{"compound": "*Al(C2H5)3 + *RuCl4 → *Al(C2H5)3Cl + *RuCl3 on the mixed Al/Ru-terminated RuAl(110) surface", "method": "harmonic transition-state theory on r2SCAN+rVV10//rev-vdW-DF2", "remark": "the same calculation in rev-vdW-DF2 missed its lab check on barriers; a bond is so stretched that an adsorbate may be little more than its pieces; close to its periodic image, so may depend on the cell's size; the path's real top is probably higher; only an estimate, as no saddle converged; the slab's lower magnetic state isn't used; further bonds break past the saddle", "log10 of the backward rate constant in s⁻¹ (300 °C, per site at unit coverages)": 6.0}